Simulation summary

formula & space group & case & theory & result \\
\hline
In4NP2As & Pm & neutral As-on-N antisite, 32-atom cell & SOGGA11 & computed gap between the highest occupied and lowest unoccupied levels 0.000 eV \\
InGa3P2As2 & R3m, rhombohedral & neutral As interstitial, periodic cell with 48 atoms & BLYP & computed gap between the highest occupied and lowest unoccupied levels 0.000 eV \\
GaAl2N3 & P4/nmm, tetragonal & O incorporated on the N sublattice (next to 5 Al and 1 Ga), 1/24 substitution & HSE06 & computed gap between the highest occupied and lowest unoccupied levels 0.000 eV \\
Ga3VO7 & R3m, rhombohedral & Ti incorporated on the Ga sublattice, 1/9 substitution & HSE06 & computed gap between the highest occupied and lowest unoccupied levels 2.657 eV; total magnetization of the cell 1 μB; maximum spin magnetic moment on a single atom 0.925 μB \\